DFT results

formula  functional  distance to the closest S atom at the transition state for the easiest surface hop [angstrom]  height above the topmost atom of the clean surface at the saddle point of the lowest-barrier hop [angstrom]  net Bader charge at the saddle point of the lowest-energy hopping path [e]  abs(μ_spin) on the adatom (Hirshfeld, easiest-hop saddle) [Bohr magnetons]
isolated Ti atom on a single WS2 layer  r2SCAN+rVV10  2.46  1.97  0.70  2.93